DFT-PBEsol gives polar orthorhombic (Pca21) Hf0.5Zr0.5O2 with Ti on 12.5% of the cation sites ((001) film at -2% biaxial strain, one quasi-random Hf14Zr14Ti4O64 cell, single domain, axis 1 the long one and 3 along the polarization as counted from fluorite) (remark: not checked against measurements) a second-order elastic constant C11 of 429 GPa, a second-order elastic constant C22 of 387 GPa, a second-order elastic constant C33 of 397 GPa, a second-order elastic constant C23 of 145 GPa, a second-order elastic constant C13 of 129 GPa and a second-order elastic constant C12 of 186 GPa.

DFT (LDA) gives polar orthorhombic (Pca21) Hf0.25Zr0.75O2 with La on 12.5% of the cation sites and compensating vacancies on 3.12% of the O sites (stress-free, one quasi-random Zr21Hf7La4O62 cell, single domain, axis 1 the long one and 3 along the polarization as counted from fluorite) (remark: not checked against measurements; the polar phase is strongly distorted) a second-order elastic constant C11 of 335 GPa, a second-order elastic constant C22 of 391 GPa, a second-order elastic constant C33 of 377 GPa, a second-order elastic constant C23 of 149 GPa, a second-order elastic constant C13 of 125 GPa and a second-order elastic constant C12 of 139 GPa.